Simulation summary

PBEsol gives orthorhombic In2Ag2Au2BiSb (Amm2) (remark: doubtful: the cell and its end members may not have kept one structure) a formation energy referenced to the Amm2 phases of In2Au4BiSb and In2Ag4BiSb of -0.420 meV per atom.